First-principles data

Within a thermal average over PBEsol's bands (fitted to HSE06's), the potassium neodymium oxide KNdO₂ [No. 166] is found to have a m*_cond (electrons, HSE06 bands) of 0.702 m₀. Within a thermal average over PBEsol's bands (fitted to HSE06's), ordered In₁.₅Al₀.₅O₃ [No. 148] is found to have a m*_cond (electrons, HSE06 bands) of 0.266 m₀ and a hole conductivity effective mass (HSE06 bands) of 3.907 m₀. stannite-type CuZn₂InSe₄ was studied in a thermal average over PBEsol's bands (fitted to HSE06's), where its m*_cond (electrons, HSE06 bands) equals 0.127 m₀. the sodium neodymium oxide NaNdO₂ [No. 141] was studied in a thermal average over PBEsol's bands (fitted to HSE06's), where its m*_cond (electrons, HSE06 bands) equals 0.418 m₀. ordered In₀.₂₅Al₀.₇₅Sb [No. 215] was studied in a thermal average over PBEsol's bands (fitted to HSE06's, with spin-orbit coupling), where its m*_cond (electrons, HSE06 bands) equals 0.309 m₀. CaGe4O9 [C2] was studied in a thermal average over PBEsol's bands (fitted to HSE06's), where its m*_cond (electrons, HSE06 bands) equals 0.370 m₀. Within a thermal average over PBEsol's bands (fitted to HSE06's, with spin-orbit coupling), Bi₂OS₂ [No. 129] is found to have a m*_cond (electrons, HSE06 bands) of 0.168 m₀. Within a thermal average over PBEsol's bands (fitted to HSE06's, with spin-orbit coupling), chalcopyrite ZnSiAs₂ is found to have a m*_cond (electrons, HSE06 bands) of 0.351 m₀. 1T-PtS2 [P-3m1] was studied in a thermal average over PBEsol's bands (fitted to HSE06's, with spin-orbit coupling), where its m*_cond (electrons, HSE06 bands) equals 0.404 m₀. ordered Mg₀.₂₅Zn₀.₇₅Se [No. 121] was studied in a thermal average over PBEsol's bands (fitted to HSE06's), where its m*_cond (electrons, HSE06 bands) equals 0.163 m₀. the potassium sodium arsenide K₂NaAs [No. 194] was studied in a thermal average over PBEsol's bands (fitted to HSE06's), where its m*_cond (electrons, HSE06 bands) equals 0.159 m₀. Within a thermal average over PBEsol's bands (fitted to HSE06's), tetragonal BaO₂ is found to have a m*_cond (electrons, HSE06 bands) of 0.562 m₀.